DFT results

Crystal  Symmetry  System  Method  Result
orthorhombic Sn4SiC3  Pmm2  -  LDA  density of states within about 0.2 eV of the Fermi level 0.373 states/eV per atom
Sr5Mo5Si6  Cm  -  PBEsol  formation energy 0.0 eV/atom
monoclinic Pd5Pt3Si8  Pm  [001]–[010] shear strain: +2.4%  r2SCAN  density of states within about 0.4 eV of the Fermi level 0.244 states/eV per atom; energy relative to the unstrained cell 2.320 meV/atom; shear stress 2.099 GPa
orthorhombic W2Se3Te  Pmn21  -  PBE+D3(BJ)  formation energy -0.4 eV/atom